With r²SCAN, we obtain for AuCu4Ti in F-43m an interband ε2 (3 eV) of 15 and an interband ε2 (5 eV) of 5.6.
With r²SCAN, we obtain for BaGe2Zn6 in P4/mmm an interband ε2 (0.5 eV) of 55, an interband ε2 (0.75 eV) of 45, an interband ε2 (1 eV) of 24, an interband ε2 (1.25 eV) of 27, an interband ε2 (1.5 eV) of 26 and an interband ε2 (2 eV) of 28.